First-principles data

A Si-on-N substitution (SiN) in AlN (charge +1, spin 1, about Cs symmetry, nucleus: Al with 4 N at 1.86 to 1.93 Å, 4.7 Å from the atom with the most spin, mean of 2 alike) was studied in HSE06 (remark: the isotropic part lacks core polarization), where its a$_{iso}$(²⁷Al) equals 5.53 MHz and its axial part b of the aluminum-27 hyperfine interaction (A∥ = A$_{iso}$ + 2b) equals 0.97 MHz.
Within HSE06, a C-on-Al substitution (CAl) in α-Al$_2$O$_3$ [R-3c, rhombohedral] (charge 0, spin 1/2, about C3 symmetry, nucleus: Al with 6 O at 1.76 to 2.19 Å, 2.95 Å from the atom with the most spin, mean of 3 alike) (remark: the isotropic part lacks core polarization) is found to have an a$_{iso}$(²⁷Al) of 8.40 MHz and an axial part b of the aluminum-27 hyperfine interaction (A∥ = A$_{iso}$ + 2b) of 1.21 MHz.